Calculated properties

fluorinated monoclinic ZrO2(-111), with 18.0 F per nm², reaction Zr* + 4 F* + 3 Si(CH3)3(OCH3)(g) → Zr vacancy + ZrF(OCH3)3(g) + 3 SiF(CH3)3(g) at a top Zr atom (originally bonded to 6 F; already out on the surface, 6.4 Å from its lattice site), in a rebuilt form of the surface, 1.33 nm² cell
functional: r2SCAN+rVV10
remark: this method missed its lab check on which materials etch; the surface has many rebuilt forms, and lower ones may exist; the surface is metastable, as it has a lower form
overall reaction energy per atom removed: 2.25 eV